First-principles data

Compound; Space group; Case; Method; Median phonon mean free path for heat conduction [nm]; Median group velocity of heat-carrying phonons [km/s]; Median relaxation time of heat-carrying phonons [ps]
α-ErKO8W2; -; calculated at 600 K; r2SCAN meta-GGA; 4.6; 2.3; 2.3
As2O5; P212121; at 300 K; r2SCAN meta-GGA; 17; 2.9; 6.2
Al2GeN4Zn; I-42m; calculated at 300 K; r2SCAN meta-GGA; 330; 5.0; 65
Cu3Fe2MgO8; R-3m; calculated at 300 K; r2SCAN+U; 38; 3.7; 8.8